Simulation summary

Mg1 O4 Si1 V1 (space group No. 62)
functional: r²SCAN+U
largest atom-resolved magnetic moment: 2.24 Bohr magnetons
saturation magnetization: 0.00 T
magnetic energy difference ΔE = E_other − E_FM (lowest-energy other order): -112 meV per magnetic atom

B1 Ir1 O3 (space group No. 176)
functional: r²SCAN
aa component of the lattice thermal conductivity tensor at 300 K (BTE with r2SCAN force constants): 18.23 W m-1 K-1
phonon thermal conductivity along b at 300 K from r²SCAN Boltzmann transport calculations: 18.23 W m-1 K-1
r2SCAN BTE lattice thermal conductivity along c at 300 K: 71.46 W m-1 K-1
phonon mean free path at 50% cumulative lattice thermal conductivity at 300 K (BTE, r2SCAN): 75.1 nm
directionally averaged lattice thermal conductivity κ_l at 300 K for a monoisotopic composition (Peierls–Boltzmann equation, r2SCAN): 36.72 W m-1 K-1
relative weight of four-phonon processes in the scattering of heat-conducting phonons at 300 K (r2SCAN Boltzmann transport): 7.4 %

Be1 Mg19 S1 Se19 (space group No. 160), gap: G0W0, wavelength: 589, thickness: 500
functional: r²SCAN with independent particles and G0W0's gap
spread in the absorption edge across light polarizations: 0.54 eV
linear absorption coefficient at a wavelength of 589 nm: 0.00 per μm
maximum theoretical power conversion efficiency (PCE) of a solar absorber layer 500 nm thick: 2.3 %
ε_∞ (IPA): 5.30

B2 Mg1 N2 (space group No. 166), temperature: 300, grain: 20
functional: HSE06
phonon thermal conductivity in the direction of highest conductivity at 300 K from HSE06 Boltzmann transport calculations: 84.89 W m-1 K-1
isotopically pure mean κ_L at 300 K (HSE06, BTE): 89.47 W m-1 K-1
fraction of the scattering of heat-carrying phonons arising from four-phonon (4ph) processes in an HSE06 Boltzmann transport calculation at 300 K: 2.2 %
MFP below which phonons contribute 50% of κ_lat at 300 K (HSE06, BTE): 50.6 nm
lattice thermal conductivity along the a axis at 300 K from the Boltzmann transport equation with HSE06: 84.89 W m-1 K-1
κ_L along b at 300 K (BTE, HSE06): 84.89 W m-1 K-1

C2 Si2 Zn1 (space group No. 166)
functional: HSE06
volumetric mass density: 3.87 g/cm^3
decomposition energy (negative if stable): 341 meV/atom

B3 Fe2 W1 (space group No. 63)
functional: r²SCAN
atomic volume: 9.0 Å3/atom

C1 Co2 Cr3 P1 (space group No. 227)
functional: r²SCAN
bulk modulus B_0: 205 GPa

S5 Se1 Zr3 (space group No. 157)
functional: r²SCAN+rVV10
magnetization M: 0.00 μ_B/atom